We ran r²SCAN+rVV10 on the (111) surface of NO2 (space group P-1) and found that its surface energy γ is 0.22 J m-2.

When the (110) facet of HgBeTe2 (space group I-42d) is calculated with r²SCAN+rVV10, the surface energy γ is 0.39 J m-2.

When the (10-1) surface of AsS2 (space group P21) is calculated with r²SCAN+rVV10, the surface energy γ is 0.21 J m-2.

We ran DFT-r2SCAN on the (001) surface of Li2Mn2GeO5 (space group P21) and found that its surface energy γ is 0.95 J m-2.

When the (100) facet of B1 CdO is calculated with DFT-r2SCAN, the surface energy γ is 0.77 J m-2. In experiments on CdO (Fm-3m), the mean surface energy is 0.5 J/m² (rough surface enthalpy from heat of dissolution of powder, heat of solution calorimetry).

We ran DFT-r2SCAN on the (001) facet of FePd (space group I4_1/amd) and found that its surface energy γ is 1.84 J m-2.

When the (010) facet of Hg3Cd4Te6I2 (space group Cm) is calculated with r²SCAN+rVV10, the surface energy γ is 0.26 J m-2.

We ran DFT-r2SCAN on the (310) facet of Mg3ZnO4 (space group Pm-3m) and found that its surface energy γ is 1.48 J m-2.

When the (100) facet of BaCu2O2 (space group I4_1/amd) is calculated with DFT-r2SCAN, the surface energy γ is 0.65 J m-2.

When the (010) facet of CsAgBr2 (space group Cmcm) is calculated with DFT-r2SCAN, the surface energy γ is 0.11 J m-2.

When the (110) surface of Zr8CoPd6Au2Pb8 (space group P-42m) is calculated with DFT-PBEsol, the surface energy γ is 1.40 J m-2.

We ran DFT-r2SCAN on the (10-12) facet of V2Cr2GaAl (space group P3m1) and found that its surface energy γ is 2.07 J m-2.

We ran DFT-r2SCAN on the (100) facet of Be2Sc3O2N3 (space group Cmc2_1) and found that its surface energy γ is 1.01 J m-2.

We ran DFT-r2SCAN on the (203) facet of Ni12Al11Si (space group P4/mmm) (no spin) and found that its surface energy γ is 1.70 J m-2.

We ran r²SCAN+rVV10 on the (110) facet of ScHg2Sn (space group Cmcm) and found that its surface energy γ is 0.77 J m-2.

We ran DFT-r2SCAN on the (111) facet of BeAlBO4 (space group Pc) (remark: may be polar) and found that its surface energy γ is 1.41 J m-2.